clean InP(110), surface In atom (bonded to 3 P, and to N of the adsorbate; 0.3 Å below the adsorbate-free surface's top heavy atom; one of 2 alike) beside the adsorbed product of the step N2H4 → NHNH2* + H* (N2H4 dissociates at a bond to H), coverage 0.68 per nm² by r²SCAN+rVV10 (remark: the product may have lower forms) => shortest In–P bond 2.49 Å, longest In–P bond 2.70 Å, indium–nitrogen bond distance to the adsorbate 2.15 Å